Calculations on a nanosheet of ordered GeS₀.₅Se₀.₅ (both in-plane lattice constants changed by +2.4%) with GGA-PBE yield an ionization potential of 4.99 eV.
With HSE, we obtain for a nanosheet of SrSn₃O₄ (remark: doubtful) an ionization potential of 5.88 eV.
Calculations on a nanosheet of MnBiSbTe₄ with GGA-PBE yield an ionization potential of 4.57 eV.
Calculations on a nanosheet of BiSb₃Se₆ with revPBE (remark: doubtful) yield an ionization potential of 5.05 eV.